Q: What does HSE06 give for BeCd3S2Te2 [Pm, No. 6] (under biaxial strain of +0.75% in the (001) plane)?
A: The calculated band gap is 1.29 eV.

Task: estimate the PET-OMat-S (machine-learned potential) result for VNaAgF6 [F-43m, No. 216] (remark: without LO-TO splitting).
Answer: top zone-centre optical mode 562 cm-1

Q: What does r2SCAN give for GaAu3Ca2 [R-3m, No. 166] (at the lattice parameters of Ca2Pd3Ga)?
A: The bulk modulus B0 is 132 GPa.

Task: estimate the LDA result for ZrNbSTe3 [P3m1, No. 156].
Answer: formation energy from the elements -0.81 eV per atom

Task: estimate the AM05 result for Cu2USi2 [P4/nmm, No. 129] (remark: doubtful: it includes the strain energy of another functional's geometry).
Answer: formation energy from the elements -0.25 eV per atom

Q: What does PET-OMat-S (machine-learned potential) give for Co4CuAl3 [P4mm]?
A: The isotropic shear modulus μ (Hill approximation) is 52.29 GPa, the polycrystalline Young's modulus (Hill) is 140.2 GPa, the elastic stiffness c11 is 166.8 GPa, the elastic stiffness c12 is 147.4 GPa, the elastic stiffness c13 is 129.1 GPa and the elastic stiffness c33 is 172.0 GPa.

Task: estimate the r2SCAN result for Al6BAs7 [R3m, No. 160].
Answer: unit-cell parameter a 3.935 Å, cell parameter along the c axis 67.78 Å, density 3.820 g cm⁻³ and average nearest-neighbor distance 2.374 Å

Q: What does r2SCAN give for RuCoTi2Ge2 [Pmc21, No. 26]?
A: The average volume per atom is 14.4 Å3/atom.

Task: estimate the r2SCAN result for H6InGaN2F6 [Cm, No. 8] (remark: doubtful).
Answer: orientationally averaged effective hole mass (harmonic average) 4.295 mₑ

Task: estimate the MACE-MPA-0 (machine-learned potential) result for NiCoRu2Sr4Si4 [C2, No. 5].
Answer: ΔE relative to the I-42m configuration 6.320 meV per atom

Q: What does HSE06 give for TaLi3Se4 [I-42m, No. 121]?
A: The average volume per atom is 25.2 Å3/atom.

Q: What does PBEsol give for InScSi2O7 [Imma, No. 74] (under biaxial strain of -1% in the (001) plane)?
A: The conduction-band effective mass is 0.45 mₑ.